First-principles data

CaRhSi5 (P4/mmm) was studied in HSE06, where its lowest zone-center optical phonon frequency (negative if imaginary) equals -241.1 cm^-1. NaMgSbO$_4$ (No. 82) (at 20 GPa) was studied in r2SCAN, where its lowest zone-center optical phonon frequency (negative if imaginary) equals 166.8 cm^-1. Within r²SCAN+rVV10, Hf$_3$SnSe$_5$Te$_3$ (No. 156) is found to have a lowest zone-center optical phonon frequency (negative if imaginary) of 12.72 cm^-1. Within PBEsol, Sn2Ge5C (Cmm2) (+1.6% biaxial strain in the (100) plane, other dimensions held) is found to have a lowest zone-center optical phonon frequency (negative if imaginary) of 58.78 cm^-1. Al$_2$GaP$_3$ (No. 146) was studied in r2SCAN, where its lowest zone-center optical phonon frequency (negative if imaginary) equals 99.47 cm^-1, its mean high-frequency relative permittivity equals 7.992, its directionally averaged long-wavelength refractive index equals 2.827 and its birefringence Δn (n$_e$ − n$_o$) equals 0.053. Zr3Ti6CN2 (C2/m) (+1.6% biaxial strain in the (001) plane) was studied in PBEsol, where its lowest zone-center optical phonon frequency (negative if imaginary) equals 115.1 cm^-1. Within PBEsol, BeAg2TiSe4 (I-42m) is found to have a lowest zone-center optical phonon frequency (negative if imaginary) of 40.10 cm^-1. MgLu$_2$SiO$_6$ (No. 87) was studied in PBEsol, where its lowest zone-center optical phonon frequency (negative if imaginary) equals -203.8 cm^-1, its mean high-frequency relative permittivity equals 4.356, its directionally averaged long-wavelength refractive index equals 2.087 and its birefringence Δn (n$_e$ − n$_o$) equals 0.107. Ag$_3$NbSeTe$_3$ (No. 160) was studied in PBEsol, where its lowest zone-center optical phonon frequency (negative if imaginary) equals 31.21 cm^-1. MgAgBi (No. 186) was studied in r2SCAN, where its lowest zone-center optical phonon frequency (negative if imaginary) equals 29.20 cm^-1. NbIr2Al (Fm-3m) was studied in HSE06, where its lowest zone-center optical phonon frequency (negative if imaginary) equals -159.9 cm^-1. Li$_2$TiF$_6$ (No. 162) (+3.38% shear strain between [0001] and [1-100]) was studied in r²SCAN+D3(BJ), where its lowest zone-center optical phonon frequency (negative if imaginary) equals 181.3 cm^-1, its mean high-frequency relative permittivity equals 2.476 and its directionally averaged long-wavelength refractive index equals 1.574.